Computed values

We ran PET-OMAD-S (machine-learned potential) on the ordered Sn$_{0.5}$Ge$_{0.5}$ (11$\bar{2}$0) surface (P6$_3$/mmc) (8.2-Å-thick slab) and found that its γ$_{surf}$ is 0.64 J m-2. When a Ti dopant on a Ta site in tantalum niobium carbide (TaNb$_2$C$_3$) (P2/m) (1/4 substitution) is calculated with r²SCAN+SOC, the density of states within about 0.4 eV of the Fermi energy is 0.335 states/eV per atom. We ran DFT-LDA on a neutral Mg monovacancy in Al$_2$MgO$_4$ spinel (28-atom supercell) and found that its computed widest band gap in the vicinity of the Fermi level is 4.955 eV and its computed ε(lowest unoccupied) − ε(highest occupied) is 0.000 eV. We ran r2SCAN meta-GGA on a two-dimensional (2D) nanosheet of BAs and found that its unit-cell parameter a is 3.369 angstrom and its thickness between the outermost atoms is 0.000 angstrom. When In substituting for Zn in Mg2ZnO3 (P2/m) (25% In) is calculated with DFT-LDA, the unit-cell parameter a is 5.214 angstrom, the lattice constant b is 3.009 angstrom, the c is 7.378 angstrom, the doped-site bond distance d$_{avg}$, averaged over the 6 nearest neighbours is 2.211 angstrom and the relative variation of the volume per atom is 5.375 %. When MnP-type RuP is calculated with DFT (PBEsol), the average volume per atom is 13.1 A^3/atom. When Heusler TiRu2Al (Fm-3m) is calculated with PET-MAD-S 1.6 (machine-learned potential), the average volume per atom is 13.9 A^3/atom. When NaAu2 (P63/mmc) is calculated with DFT (PBE), the density of states within about 0.4 eV of the Fermi energy is 0.241 states/eV per atom.